Q: What does DFT-r2SCAN give for SnSi3 (102) (space group P-4m2, #115) (remark: may be polar)?
A: The surface energy is 1.1 J/m².

Task: estimate the DFT-r2SCAN result for TiW2Re (110) (space group Immm, #71).
Answer: surface energy 3.5 J/m²

Q: What does r2SCAN+rVV10 give for InSbSe (101) (space group Pnma, #62)?
A: The surface energy is 0.5 J/m².

Task: estimate the r2SCAN+rVV10 result for the (140) surface of orthorhombic CaZrO3 (space group Pnma).
Answer: surface energy 1.6 J/m²

Task: estimate the r2SCAN+rVV10 result for the (013) surface of Ag2SbSe3 (space group Pnma).
Answer: surface energy 0.5 J/m²

Task: estimate the DFT-r2SCAN result for the (102) surface of Nb2C (space group Pnma).
Answer: surface energy 3.1 J/m²

Q: What does DFT-r2SCAN give for the (102) surface of Cd3MnTe4 (space group I-42m)?
A: The surface energy is 0.3 J/m².

Task: estimate the DFT-r2SCAN result for Mn12Ge5 (01-15) (space group R32, #155).
Answer: surface energy 1.4 J/m²